DFT results

transition-state theory on r2SCAN+rVV10 gives the reaction Si-O + H2 → Si-H + H-O of one molecule with one Si-O bond in amorphous MgSiO3 (at one 1.62 Å bond picked for a low product, with the attacked Si bonded to 4 O, and the leaving O to 1 Si and 2 Mg at angles of 91° and 170° to the bond) (remark: not checked against measurements; a learned potential made the glass; other bonds change too; the search is unsure in glasses with a metal; no tunnelling or back reaction) a log10 of the rate per bond in s⁻¹ (in equilibrium with the gas at 1 bar, 400 °C) of -13.1 and a log10 of the rate per bond in s⁻¹ (in equilibrium with the gas at 1 bar, 900 °C) of -4.7.

transition-state theory on r2SCAN+rVV10 gives the reaction Al-O + NH3 → Al-NH2 + H-O of one molecule with one Al-O bond in amorphous LaAlO3 (at one 1.81 Å bond picked as typical, with the attacked Al bonded to 4 O, and the leaving O to 2 Al and 2 La at angles of 94°, 97° and 158° to the bond) (remark: not checked against measurements; a learned potential made the glass; other bonds change too; may be several orders of magnitude too high; the search is unsure in glasses with a metal; rough, as the saddle's unstable mode wasn't resolved; the attacked bond doesn't fully break; no tunnelling or back reaction) a log10 of the rate per bond in s⁻¹ (in equilibrium with the gas at 1 bar, 25 °C) of -32.4.

transition-state theory on r2SCAN+rVV10 gives the reaction Si-O + H2O → Si-OH + H-O of one molecule with one Si-O bond in glassy TiSi$_{2}$O$_{6}$ (at one 1.64 Å bond picked for a low product, with the attacked Si bonded to 4 O, and the leaving O to 1 Si and 1 Ti at an angle of 140° to the bond) (remark: not checked against measurements; a learned potential made the glass; other bonds change too; the search is unsure in glasses with a metal; no tunnelling or back reaction) a log10 of the rate per bond in s⁻¹ (in equilibrium with the gas at 1 bar, 400 °C) of 3.6 and a log10 of the rate per bond in s⁻¹ (in equilibrium with the gas at 1 bar, 900 °C) of 4.2.

transition-state theory on r2SCAN+rVV10 predicts that the reaction Si-O + NH3 → Si-NH2 + H-O of one molecule with one Si-O bond in low-density SiO$_{2}$ glass (at one 1.63 Å bond picked as typical, with the attacked Si bonded to 4 O, and the leaving O to 2 Si at an angle of 127° to the bond) (remark: not checked against measurements; the glass is a bond-switching model; other bonds change too; may be several orders of magnitude too high; no tunnelling or back reaction) has a log10 of the rate per bond in s⁻¹ (in equilibrium with the gas at 1 bar, 25 °C) of -27.8.

transition-state theory on r2SCAN+rVV10 predicts that the reaction Ge-Ge + NH3 → Ge-NH2 + H-Ge of one molecule with one Ge-Ge bond in glassy GeSe (at one 2.6 Å bond picked as typical, with the attacked Ge bonded to 3 Se and 1 Ge, and the leaving Ge to 2 Se and 1 Ge at angles of 94° and 103° to the bond) (remark: not checked against measurements; a learned potential made the glass; other bonds change too; the attacked bond doesn't fully break; no tunnelling or back reaction) has a log10 of the rate per bond in s⁻¹ (in equilibrium with the gas at 1 bar, 400 °C) of -11.5 and a log10 of the rate per bond in s⁻¹ (in equilibrium with the gas at 1 bar, 900 °C) of -4.3.

transition-state theory on r2SCAN+rVV10 predicts that the reaction La-O + CH3OH → La-OCH3 + H-O of one molecule with one La-O bond in glassy La$_{2}$Si$_{2}$O$_{7}$ (at one 2.16 Å bond picked for a low transition state and for a low product, with the attacked La bonded to 6 O, and the leaving O to 3 La at angles of 127° and 138° to the bond) (remark: not checked against measurements; a learned potential made the glass; other bonds change too; may be several orders of magnitude too high; the search is unsure in glasses with a metal; the attacked bond doesn't fully break; no tunnelling or back reaction) has a log10 of the rate per bond in s⁻¹ (in equilibrium with the gas at 1 bar, 25 °C) of 0.9.